Within DFT (PBEsol), LiNbO3 (R3c) (LiNbO3-type structure, in hydrostatic tension) (remark: not checked against measurements; in r2SCAN an instability sets in before the peak) is found to have an ideal hydrostatic tensile strength (first maximum of the true stress) of 8.68 GPa and an average engineering linear strain at the stress maximum of 5 %.
Ir (Fm-3m, no. 225) (triaxial tension, σ_1 = σ_2 = σ_3) was studied in r2SCAN meta-GGA (remark: not checked against measurements; in r2SCAN an instability sets in before the peak), where its ideal hydrostatic tensile strength (first maximum of the true stress) equals 52.7 GPa, its average engineering linear strain at the stress maximum equals 14 % and its σ_ideal/(3B) equals 0.046.
WSi2 (I4/mmm, no. 139) (C11b structure, under hydrostatic tensile stress) was studied in RPBE (remark: not checked against measurements; in r2SCAN an instability sets in before the peak), where its ideal hydrostatic tensile strength (first maximum of the true stress) equals 32.0 GPa and its average engineering linear strain at the stress maximum equals 12 %.
Within DFT (PBEsol), TaN (P-6m2, no. 187) (WC-type structure, in hydrostatic tension) (remark: not checked against measurements; in r2SCAN an instability sets in before the peak) is found to have an ideal hydrostatic tensile strength (first maximum of the true stress) of 59.5 GPa and an average engineering linear strain at the stress maximum of 16 %.
GaAs (F-43m, no. 216) (triaxial tension, σ_1 = σ_2 = σ_3) was studied in RPBE (remark: not checked against measurements), where its ideal hydrostatic tensile strength (first maximum of the true stress) equals 8.30 GPa and its average engineering linear strain at the stress maximum equals 14 %.
CoSi2 (Fm-3m, no. 225) (C1 (fluorite) structure, equal triaxial tension) was studied in RPBE (remark: not checked against measurements), where its ideal hydrostatic tensile strength (first maximum of the true stress) equals 24.7 GPa and its average engineering linear strain at the stress maximum equals 14 %.
Within DFT (PBEsol), SiO2 (P3_121, no. 152) (low-quartz structure, equal triaxial tension, σ_1 = σ_2 = σ_3) (remark: not checked against measurements) is found to have an ideal hydrostatic tensile strength (first maximum of the true stress) of 28.8 GPa and an average engineering linear strain at the stress maximum of 17.3 %.
Within RPBE, Si3N4 (P6_3/m, no. 176) (β-Si3N4-type phase, under negative hydrostatic pressure) (remark: not checked against measurements) is found to have an ideal hydrostatic tensile strength (first maximum of the true stress) of 37.8 GPa and an average engineering linear strain at the stress maximum of 12.5 %.
Cu (Fm-3m, no. 225) (triaxial tension, σ_1 = σ_2 = σ_3) was studied in DFT (PBEsol) (remark: not checked against measurements), where its ideal hydrostatic tensile strength (first maximum of the true stress) equals 24.2 GPa and its average engineering linear strain at the stress maximum equals 14 %.